crystal & symmetry & case & theory & remark & ratio to the clean film's ballistic conductance (along the same crystal direction) \\
\hline
iridium (Ir) & Fm-3m & self-supporting film (orientation (110), thickness 1.09 nm), 8 atomic layers thick, top surface covered by an ordered hydrogen overlayer at 9.5 atoms nm⁻², T = 300 K, current ∥ [001] & PBEsol on rescaled r2SCAN geometries & not checked against measurements; for the clean film: a lower magnetic state may have been missed; for the clean film: functionals differ widely on its moments & 0.756 \\